Computed values

When orthorhombic Mo3WSe2Te6 (Pmm2) is calculated with DFT (PBE) (remark: doubtful: it includes the strain energy of another functional's geometry), the Mo2SeTe3–W2SeTe3 mixing energy (Pmm2 endmembers as reference) is 3.535 meV atom⁻¹.